r²SCAN predicts that Gd12Ta3SbO28 (C2/m) has an E_f of -3.5 eV/atom.
r²SCAN gives BaCaHf2O6 (I4mm) an E_f of -3.6 eV/atom.
r²SCAN+rVV10 gives In7GaSb8 (F-43m) an E_f of -0.2 eV/atom.
r²SCAN+rVV10 gives MgInGaS4 (I-4) an E_f of -1.0 eV/atom.
r²SCAN+rVV10 gives Hg2SnSe4 (I-4) an E_f of -0.3 eV/atom.
r²SCAN predicts that Cu24Al7Bi (Imm2) has an E_f of -0.1 eV/atom.
r²SCAN+rVV10 gives HgZn3Se4 (Pmn2_1) an E_f of -0.7 eV/atom.
r²SCAN+rVV10 gives beta-trimagnesium diarsenide (P-3m1) (spin polarisation off) an E_f of -0.8 eV/atom. Experimentally, Mg3As2 (cubic, Ia-3) has a formation enthalpy of -421 kJ/mol, or -0.873 eV/atom.
r²SCAN gives Pd8Ga2P (C2/m) an E_f of -0.5 eV/atom.
GGA-PBEsol predicts that NiGa7Al8Sb16 (P1) has an E_f of -0.1 eV/atom.
r²SCAN+rVV10 gives Ca2In (Pnma) an E_f of -0.5 eV/atom.
r²SCAN gives DyPdGa2 (Cmcm) an E_f of -0.9 eV/atom.